ZrCp(NMe2)3 adsorbed on amorphous HfO2 with 6.7 F per nm², not dissociated, surface concentration 0.84E14 cm-2 by r²SCAN+rVV10 (remark: one small patch, and a learned potential made the glass; the surface is metastable, as it has a lower form) => distortion energy of the surface on adsorption 0.58 eV, adsorbate strain energy (distortion/interaction analysis) 1.47 eV, interaction energy of the strained adsorbate and surface in the distortion/interaction analysis -4.58 eV, nonlocal dispersion contribution to the adsorption energy -1.13 eV
non-crystalline Si₃N₄ with surface concentrations [NH₂] = 4.3 nm⁻² and [NH] = 4.3 nm⁻², etch step (*N)2(*NH)SiF + HF(g) + NH3(g) → (*N)2SiF2 + *NH2 + NH3(g) (HF breaking the Si-N back bond (to *NH), with NH3 as the proton's relay), fourfold-coordinated Si, initially 1.61 Å from F and 1.70/1.78/1.82 Å from its N neighbors, 1.70 Å bond dissociates, 1.16 nm² simulation cell by r²SCAN+rVV10 (remark: a proton is already shared or passed in the adsorbed state; one patch of a glass that a learned potential made; one site of one small amorphous model; the surface is metastable, as it has a lower form) => ZPE correction to the coadsorption energy of both molecules before reaction 0.18 eV
surface reaction SiICH₂CHCH₂_ads → CH₂CHCH₂_ads + SiI_ads at the Co/Si-terminated (110) surface of CoSi₂ by r²SCAN+rVV10//rev-vdW-DF2 (remark: not checked against measurements; the surface itself rearranges) => ΔE_rxn (species adsorbed separately) -0.24 eV
the reaction HCOOH* → COOH* + H* on Ru(0001) precovered with 1.3 dmbd per nm², 1.59 nm² cell, dmbd: 2,3-dimethylbutadiene by optB88-vdW//rev-vdW-DF2 (remark: the same calculation in rev-vdW-DF2 missed its lab check on clean surfaces' barriers) => reaction barrier measured from the adsorbed reactant 0.30 eV, Ea of the reverse step, with the products adsorbed apart as the reference 1.14 eV